Calculated properties

## monoclinic Cs2PoSe3 (Cm, monoclinic)
r²SCAN+rVV10 results
volume: 38.8 Å³ per atom

## hexagonal OsMg2Si (P63/mmc, hexagonal)
r2SCAN results
energy relative to competing phases: 17 meV atom⁻¹
electronic density of states at the Fermi level N(EF): 0.58 per eV per atom